DFT results

Formula; Case; Functional; Remark; Result
single Cu adatom on 4H-SiC(0001), with one H on each top Si atom; -; r2SCAN+rVV10; -; "distance to the nearest H atom (at its lowest site) 1.85 Å; height above the clean surface's outermost atom (at its lowest site) 0.78 Å; Bader charge (at its lowest site) 0.08 e; magnitude of its Hirshfeld spin moment (at its lowest site) 0.60 μB"
Sc in place of Ga paired with a vacancy of N at the 180° domain wall on (10-10) in wurtzite GaN; the zigzag inversion boundary IDB*, charge +1, defect at (0.333, 0.667, 0) and (-0.333, 0.333, 0) of the non-polar parent's cell, one defect per 99 Å² of wall, wall moving held flat; HSE06 on r2SCAN+rVV10 geometries; "not checked against measurements; uncorrected for its images' field, which can attract the wall"; "highest overall climb for the wall to pass the defect (easier direction) 3.818 eV; highest overall climb for the wall to pass the defect (harder direction) 3.837 eV"
monoclinic (P21/c) HfO2 with Y on 9.38% of the cation sites and P on 9.38% of the cation sites; stress-free, one quasi-random Hf26Y3P3O64 cell; LDA; not checked against measurements; theoretical band gap (counting any defect levels) 3.60 eV
amorphous indium gallium zinc oxide with an atomic ratio of In:Ga:Zn = 1:3:6; "O atom (bonded to 1 Ga and 2 Zn; 1.82 Å from the defect) at an O vacancy holding two H (charge +2; as one H on metal and a hydroxyl; the missing O was bonded to 1 Ga and 3 Zn; nearest metals Ga at 1.7 Å, Zn at 2.0 Å, Zn at 2.1 Å, Zn at 2.4 Å and Ga at 3.3 Å)"; r2SCAN; "such values missed their lab check; a learned potential made the glass; includes a lasting rearrangement of the glass; the sign means little, as η is near 1"; "quadrupole coupling C_Q of ¹⁷O -3.69 MHz; field-gradient asymmetry η 0.96"